Computed values

Task: estimate the HSE06-D3(BJ)//r2SCAN+rVV10 result for a neutral O atom on C's site in H-terminated 4H-SiC(11-20) (computational cell spanning 1.07 nm^2) (remark: r2SCAN+rVV10 missed its lab check; the dopant has lost some of that site's bonds).
Answer: energy change on moving the atom from the fifth to the third atomic layer, negative if favourable -0.15 eV